Simulation summary

formula & space group & case & method & remark & substitution energy [eV] \\
\hline
Si7GeSn6 & Imm2 & Mg substituting for Sn (site 6 of 6), 1 in 12 & LAK & doubtful: it includes the strain energy of another functional's geometry & 1.45 \\
orthorhombic InGaAsSb & P222$_{1}$ & substitutional Se on the Sb site ($\mathrm{Se_{Sb}}$), 1/8 substitution & HSE06 & doubtful: it includes the strain energy of another functional's geometry & -0.18 \\
monoclinic Ni$_{3}$GeS$_{2}$Se$_{2}$ & C2 & substitutional Cu on the Ni site ($\mathrm{Cu_{Ni}}$) (site 2 of 2), 1/12 substitution & r2SCAN & - & -0.01 \\
orthorhombic germanium(IV) sulfide & Fdd2 & substitutional Mn on the Ge site ($\mathrm{Mn_{Ge}}$) (site 1 of 2), 1/12 substitution & r2SCAN & - & 0.25 \\
HfRh3B & Pm-3m & Sc substituting for Hf, 1 in 7 & MACE-MPA-0+D3(BJ) (machine-learned potential) & - & -0.09 \\
cubic HfIrCuAl & F$\bar{4}$3m & substitutional vanadium on the Hf site, 1/8 substitution & PET-OMAD-S (machine-learned potential) & - & 0.82 \\
Ag$_{2}$HfCl$_{6}$ & - & substitutional Pb on the Ag site ($\mathrm{Pb_{Ag}}$) in a sheet, 1/8 substitution & PBEsol & - & 0.21 \\
monoclinic Hg$_{6}$SSe$_{5}$ & C2 & substitutional I on the Se site ($\mathrm{I_{Se}}$) (site 2 of 3), 1/15 substitution & r2SCAN+D3(BJ) & - & 0.64 \\
rhombohedral Ni$_{2}$AgSn$_{4}$ & R$\bar{3}$m & substitutional Mn on the Ni site ($\mathrm{Mn_{Ni}}$), 1/8 substitution & PET-OMat-S (machine-learned potential) & - & 1.01 \\
eitelite Na$_{2}$MgC$_{2}$O$_{6}$ & - & substitutional Ga on the C site ($\mathrm{Ga_{C}}$), 1/8 substitution & LDA & doubtful: it includes the strain energy of another functional's geometry & 3.92 \\
orthorhombic LaCuPdSb$_{2}$ & Cmme & substitutional Bi on the Sb site ($\mathrm{Bi_{Sb}}$) (4-fold site), 1/12 substitution & HSE06 & - & 0.29 \\
monoclinic LaAuZn$_{2}$Si & C2 & substitutional Sb on the Si site ($\mathrm{Sb_{Si}}$), 1/5 substitution & r2SCAN+SOC & doubtful: it includes the strain energy of another functional's geometry & -0.20 \\